First-principles data

## Ga-Zn-O in the amorphous phase (Ga:Zn at. ratio 2:1), O atom (bonded to 1 Ga and 2 Zn; to 2 Ga and 2 Zn without the defect; 2.35 Å from the defect) at an O vacancy (charge +2; the missing O was bonded to 2 Ga and 2 Zn; nearest metals Ga at 2.1 Å, Zn at 2.2 Å, Ga at 2.4 Å, Ga at 3.5 Å and Zn at 3.5 Å)
r²SCAN results
remark: such values missed their lab check; a learned potential made the glass; includes a lasting rearrangement of the glass; the sign means little, as η is near 1
quadrupole coupling C_Q of ¹⁷O: 4.06 MHz
field-gradient asymmetry η: 0.99

## amorphous In-Ga-Zn-O (In:Ga:Zn = 1:4:1), O atom (bonded to 1 In and 2 Ga; 3.29 Å from the defect) at an O vacancy holding one H (charge -1; as H on metal; the missing O was bonded to 2 Ga and 1 Zn; nearest metals Ga at 1.5 Å, Ga at 1.5 Å, Zn at 2.1 Å, Zn at 3.5 Å and Zn at 3.6 Å)
LAK on r2SCAN geometries results
remark: such values missed their lab check; a learned potential made the glass; metals trap two of the electrons, and in HSE06 such forms are almost never as stable as charge +1
quadrupole coupling C_Q of ¹⁷O: 5.32 MHz

## amorphous In-Ga-Zn oxide (In:Ga:Zn = 5:1:6), O atom (bonded to 3 In; 2.62 Å from the defect) at interstitial H (charge -1; as H on metal; nearest metals In at 1.8 Å, In at 1.9 Å, In at 2.8 Å, Ga at 3.1 Å and In at 3.5 Å)
r²SCAN results
remark: such values missed their lab check; a learned potential made the glass; usually not the lowest form at this charge; includes a lasting rearrangement of the glass
quadrupole coupling C_Q of ¹⁷O: 3.94 MHz
field-gradient asymmetry η: 0.20

## amorphous In-Ga oxide (In:Ga = 1:5), O atom (bonded to 1 In and 2 Ga at 1.81 to 2.38 Å), defect-free, quenched sample 3
HSE06 on r2SCAN geometries results
remark: such values missed their lab check; a learned potential made the glass
quadrupole coupling C_Q of ¹⁷O: 5.45 MHz

## In-Zn-O in the amorphous phase (In:Zn at. ratio 1:2), O atom (bonded to 2 In and 2 Zn; 2.92 Å from the defect) at an O vacancy (charge 0; the missing O was bonded to 3 Zn; nearest metals Zn at 1.5 Å, Zn at 1.7 Å, Zn at 1.7 Å, Zn at 2.9 Å and Zn at 3.2 Å)
HSE06 on r2SCAN geometries results
remark: such values missed their lab check; a learned potential made the glass
quadrupole coupling C_Q of ¹⁷O: 4.69 MHz

## In-Ga-O in the amorphous phase (In:Ga at. ratio 1:1), O atom (bonded to 3 Ga; 3.01 Å from the defect) at an O vacancy (charge +2; the missing O was bonded to 1 In and 2 Ga; nearest metals Ga at 1.9 Å, Ga at 2.1 Å, In at 2.4 Å, In at 3.4 Å and In at 3.6 Å)
LAK on r2SCAN geometries results
remark: such values missed their lab check; a learned potential made the glass
quadrupole coupling C_Q of ¹⁷O: 5.87 MHz

## amorphous In-Ga-Zn-O (In:Ga:Zn = 2:1:2), O atom (bonded to 1 In, 1 Ga and 1 Zn; 3.55 Å from the defect) at an O vacancy (charge +2; the missing O was bonded to 3 In and 1 Zn; nearest metals Zn at 2.0 Å, In at 2.2 Å, In at 2.6 Å, Zn at 2.8 Å and In at 3.2 Å)
HSE06 on r2SCAN geometries results
remark: such values missed their lab check; a learned potential made the glass
quadrupole coupling C_Q of ¹⁷O: 4.44 MHz

## amorphous In-Ga-Zn-O (In:Ga:Zn = 2:3:1), O atom (bonded to 1 In, 2 Ga and 1 Zn; 2.72 Å from the defect) at interstitial H (charge -1; as H on metal; nearest metals In at 1.9 Å, In at 2.0 Å, Ga at 3.0 Å, Ga at 3.2 Å and In at 3.4 Å)
r²SCAN results
remark: such values missed their lab check; a learned potential made the glass; the structure isn't a minimum in HSE06; usually not the lowest form at this charge; the sign means little, as η is near 1
quadrupole coupling C_Q of ¹⁷O: -2.82 MHz
field-gradient asymmetry η: 0.94

## In-Ga-O in the amorphous phase (In:Ga at. ratio 3:1), O atom (bonded to 2 In and 1 Ga; 3.03 Å from the defect) at interstitial H (charge -1; as H on metal; nearest metals Ga at 1.7 Å, In at 2.3 Å, Ga at 2.9 Å, Ga at 3.2 Å and In at 3.3 Å)
HSE06 on r2SCAN geometries results
remark: such values missed their lab check; a learned potential made the glass; usually not the lowest form at this charge
quadrupole coupling C_Q of ¹⁷O: 3.44 MHz

## In-Zn-O in the amorphous phase (In:Zn at. ratio 1:5), O atom (bonded to 1 In and 3 Zn; to 1 In and 4 Zn without the defect; 2.14 Å from the defect) at an O vacancy (charge +2; the missing O was bonded to 4 Zn; nearest metals Zn at 1.9 Å, Zn at 2.0 Å, Zn at 2.1 Å, Zn at 2.9 Å and Zn at 3.3 Å)
HSE06 on r2SCAN geometries results
remark: such values missed their lab check; a learned potential made the glass; the sign means little, as η is near 1
quadrupole coupling C_Q of ¹⁷O: 3.04 MHz

## In-Ga-O in the amorphous phase (In:Ga at. ratio 1:2), O atom (bonded to 3 Ga; 3.74 Å from the defect) at interstitial H (charge +1; as a hydroxyl; nearest metals Ga at 2.4 Å, In at 2.8 Å, Ga at 2.8 Å, In at 3.0 Å and Ga at 3.1 Å)
LAK on r2SCAN geometries results
remark: such values missed their lab check; a learned potential made the glass
quadrupole coupling C_Q of ¹⁷O: 5.78 MHz

## In-Zn-O in the amorphous phase (In:Zn at. ratio 1:1), O atom (bonded to 1 In and 3 Zn; 3.26 Å from the defect) at interstitial H (charge -1; as a hydroxyl; nearest metals Zn at 2.3 Å, Zn at 2.5 Å, In at 2.8 Å, Zn at 3.3 Å and In at 3.3 Å)
HSE06 on r2SCAN geometries results
remark: such values missed their lab check; a learned potential made the glass; it may ionize in a larger cell; metals trap two of the electrons, and in HSE06 such forms are almost never as stable as charge +1; the sign means little, as η is near 1
quadrupole coupling C_Q of ¹⁷O: -1.92 MHz